DFT results

With DFT (PBEsol), we obtain for SnPb₄SeTe₄ [R3m, no. 160] an atomic volume of 31.9 A^3/atom.